Simulation summary

| Formula | Space group | Case | Functional | Remark | Result |
|---|---|---|---|---|---|
| Y2FeC2 | C2/m | (0 0 1)-oriented surface, 16.9 Å thick film | HSE | - | calculated band gap 0.00 eV |
| Ga4Al2P3Sb3 | Pm | - | r²SCAN | - | lattice constant a 7.117 Å; lattice constant b 4.106 Å; lattice constant c 10.08 Å |
| ZrSi2 | C2/c | Li_Si (next to 4 Si and 4 Zr), 1-in-20 replacement | GGA-PBEsol | - | density of states within about 0.4 eV of the Fermi level 0.237 states/eV per atom |
| HfZrTiIn | Pmmm | - | BEEF-vdW | - | density of states within about 0.4 eV of the Fermi level 1.123 states/eV per atom; energy of mixing from HfTi2In and HfZr2In in the P4/mmm structure 9.589 meV/atom |
| Cu2HgGeS2Se2 | C2 | I_Se, 1-in-8 replacement | HSE | - | substitution energy 1.40 eV |
| NH4At | P-43m | (110) surface, 15.4 Å film | SG4 | doubtful: it includes the strain energy of another functional's geometry | surface energy 0.12 J/m2 |
| Ti2Nb2GaC3 | P63/mmc | Mn substituting for Ti, 25% Mn | DFT-LDA | - | density of states within about 0.4 eV of the Fermi level 0.445 states/eV per atom; spin polarisation near the Fermi level -7.14 %; net spin moment of the cell 1.254 μB; largest spin moment on one atom 1.408 μB |
| Li4Ta7Nb5O32 | P1 | - | SevenNet-0+D3(BJ) (machine-learned potential) | - | transverse speed of sound in a polycrystal 2.824 km/s; elastic Debye temperature 413.4 K |
| TaGe2 | P3212 | Sb substituting for Ge, 1 in 18 | HSE | - | substitution energy 0.94 eV |
| Pd7In | Fm-3m | Pb_In, 1-in-4 replacement | GGA-PBEsol | - | substitution energy 0.74 eV |
| Ba5Sr4Mg | P4/mmm | - | r2SCAN+SOC | - | calculated band gap 0.00 eV |
| InAuCuBi | P3m1 | C_i⁰, 36-site supercell | r2SCAN+SOC | - | density of states within about 0.4 eV of the Fermi level 0.344 states/eV per atom |
| MgLa2GeO6 | R-3 | P substituting for Ge, 1 in 4 | HSE | - | calculated widest gap near the Fermi level 5.497 eV; calculated gap between filled and empty levels 0.000 eV |
| MoVC2 | P-3m1 | - | PET-OMat-S (machine-learned potential) | - | shear modulus (Hill average) 183.8 GPa; Young's modulus (Hill average) 458.9 GPa; elastic constant C11 486.1 GPa; elastic constant C12 141.1 GPa; elastic constant C13 224.2 GPa; elastic constant C33 638.7 GPa |
| Ag8Cu | - | slab model of the (100) surface, t_film ≈ 9 Å, surface ∥ parent {731}_cubic, outermost Ag → Zn | HSE | - | density of states within about 0.2 eV of the Fermi level 0.234 states/eV per atom |
| Y5InAl4 | P4/mmm | Va_Y⁰ (site 1 of 3), 40-atom supercell, referenced to the pure elements | r²SCAN | - | formation energy 1.81 eV |